First-principles data

We ran r2SCAN on V5Mg3B12 (P-6m2) and found that its spin polarisation of the current, negative for the minority spin is 0.0 %.